* Ga2STe2 (space group Imm2), neutral S interstitial, 35-atom cell: M11 calculated maximum gap around the Fermi energy 6.651 eV, calculated E_LUMO − E_HOMO 6.651 eV
* glaserite-type K₃ScV₂O₈, point defect Ba_K (12-fold site), 11.1% Ba-doped: r2SCAN+rVV10 calculated maximum gap around the Fermi energy 3.462 eV, calculated E_LUMO − E_HOMO 0.000 eV
* HfTiO₄ (space group Pnc2, #30): LAK calculated maximum gap around the Fermi energy 3.821 eV, calculated E_LUMO − E_HOMO 3.821 eV [lab value: HfTiO4 (orthorhombic, Pbcn): optical gap = 3.42 eV (film, annealed, indirect allowed transition, XPS Hf:Ti 0.38:0.62, optical absorption)]
* NaCaYF₆ (space group P3, #143), neutral point defect Hᵢ, 27-atom supercell: DFT-HSE06 calculated maximum gap around the Fermi energy 5.608 eV, calculated E_LUMO − E_HOMO 5.608 eV, cell spin magnetic moment 1 μ_B, largest local magnetic moment (spin contribution) 0.395 μ_B
* BaScCuSe₃ (space group Cmcm, #63), point defect Pb_Cu, 16.7% Pb-doped: DFT-HSE06 calculated maximum gap around the Fermi energy 1.244 eV, calculated E_LUMO − E_HOMO 0.000 eV
* GdH₂O₂Cl (space group P2₁/m, #11), neutral point defect V_Gd, 24-atom supercell: DFT-HSE06 (remark: doubtful) calculated maximum gap around the Fermi energy 2.645 eV
* Ge₄SeTe₃ (space group Pm, #6), point defect Sb_Se, sublattice concentration 1/4: DFT-r2SCAN calculated maximum gap around the Fermi energy 0.324 eV, calculated E_LUMO − E_HOMO 0.000 eV
* FeWO₄Cl (space group P4/nmm, #129), neutral point defect Clᵢ, 28-atom supercell: DFT-HSE06 (remark: not the ground state) calculated maximum gap around the Fermi energy 1.120 eV, calculated E_LUMO − E_HOMO 1.069 eV, cell spin magnetic moment 19 μ_B, largest local magnetic moment (spin contribution) 4.106 μ_B